Q: What does HSE give for Ba₂MgAlBO₆ (R3m) (remark: doubtful: it includes the strain energy of another functional's geometry)?
A: The energy of mixing from Ba2MgB2O6 and Ba2MgAl2O6 in the R-3m structure is 16.27 meV/atom.